With rVV10, we obtain for AsSb2Te4 [R-3m] a density of states within about 0.2 eV of the Fermi level of 0.569 states/eV per atom, a shear modulus (Hill average) of 6.49 GPa, a Young's modulus (Hill average) of 18.44 GPa, an elastic constant C11 of 51.72 GPa, an elastic constant C12 of 45.73 GPa and an elastic constant C13 of 28.46 GPa.

Calculations on SnPb6SSe6 [R3m] with MACE-MPA-0 (machine-learned potential) yield a lowest optical phonon at the zone centre (negative if imaginary) of 20.96 cm⁻¹.

With DFT-PBEsol, we obtain for HfZrNi2Si4 (hafnium zirconium nickel silicide) [P4mm] a density of states within about 0.2 eV of the Fermi level of 0.605 states/eV per atom.

With DFT-r2SCAN, we obtain for Mg3Be3Se5Te [P3m1] an elastic constant C13 of 34.10 GPa, an elastic constant C33 of 125.3 GPa, an elastic constant C44 of 18.81 GPa, a Poisson's ratio (Hill average) of 0.310, a longitudinal speed of sound in a polycrystal of 4.908 km/s and a transverse speed of sound in a polycrystal of 2.574 km/s.

Calculations on HfSe3 (hafnium selenide) [Cmcm] with r2SCAN+D3(BJ) yield a volume of 23.8 Å³ per atom.

Calculations on C4H12Br6O4Ta2 [P-1] (external pressure of 0.5 GPa) with HSE06+D3(BJ) yield a theoretical smallest direct gap of 3.665 eV.

Calculations on V2Ru3Ir3 [R-3m] (+1.8% shear strain between [0001] and [11-20]) with PBEsol+SOC yield a density of states within about 0.2 eV of the Fermi level of 0.784 states/eV per atom.

Calculations on Pb5MgSe2Te4 [P3m1] with PET-OMat-S (machine-learned potential) yield an energy of formation of -0.43 eV per atom.

Calculations on Co2PdPtMn8 [C2/m] (on the lattice of Co2PdPtNi8) with optPBE-vdW (remark: doubtful: the run may have ended in a false, metastable or unconverged electronic or spin state) yield a net moment of 0.24 μB per atom.

With SevenNet-l3i5 (machine-learned potential), we obtain for intermetallic Hf5MoIr4 [P4/mmm] a bulk modulus of 177 GPa.

With optB86b-vdW, we obtain for URh2Si2 (uranium rhodium silicide) [I4/mmm] (under biaxial strain of +2.4% in the (110) plane) a net moment of 0.00 μB per atom.

Calculations on intermetallic Eu2Zn7Al [P-4m2] with DFT-PBEsol yield an energy of formation of -0.29 eV per atom.

Calculations on Pd6AuAl2 [Fmmm] with DFT-PBEsol yield a lowest optical phonon at the zone centre (negative if imaginary) of 65.42 cm⁻¹.

With DFT-r2SCAN, we obtain for CoAuCuBi3 [P-3m1] (-2.4% biaxial strain in the (11-20) plane) a volume of 21.4 Å³ per atom.

With DFT-r2SCAN, we obtain for Co4Mn2SiGe [P4/mmm] (under biaxial strain of +2% in the (001) plane) a lattice constant a of 4.061 Å, a lattice constant c of 5.534 Å, a density of 8.121 g/cm³, a mean distance to the nearest neighbour of 2.449 Å, a shortest distance from Co to its first shell of neighbours of 2.440 Å and a longest distance from Co to its first shell of neighbours of 2.872 Å.

With HSE12s, we obtain for intermetallic Sc3Au2Hg [P4/mmm] a volume of 20.3 Å³ per atom.

Calculations on Cd2GeO4 [I4/mmm] with RPA@r2SCAN yield an energy of formation of -1.38 eV per atom.

With AM05, we obtain for MoSTe [Imma] a theoretical band gap of 0.00 eV.

Calculations on Ba3V2O8 (barium vanadium oxide) [R-3m] with DFT-r2SCAN yield a mean electron mass of 2.17 electron masses.

With DFT (LDA), we obtain for V4N (vanadium nitride) [Pm-3m] a density of states within about 0.2 eV of the Fermi level of 1.264 states/eV per atom.

With OFR2, we obtain for Mn2C (manganese carbide) [Pnnm] (two-up, two-down spin sequence) (remark: doubtful: the result may owe much to the strain of another method's geometry) a largest spin moment on one atom of 1.174 μB.

Calculations on SnSiAs2 [I-42d] with DFT-PBEsol yield a reflectance at 589 nm of 60.39 %, a refractive index at 589 nm of 3.998, an extinction coefficient at 589 nm of 3.924, a refractive index at 193 nm of 0.870 and an extinction coefficient at 193 nm of 2.373.

Calculations on intermetallic Nb3W4Mo [P4/mmm] (ε_[110] = -3%, uniaxial) with DFT (LDA) yield a density of states within about 0.2 eV of the Fermi level of 0.487 states/eV per atom.

Calculations on AgCuSbO3 [Pc] (in the unit cell of CuAgBiO3) with HSE12s+SOC yield a theoretical band gap of 2.26 eV.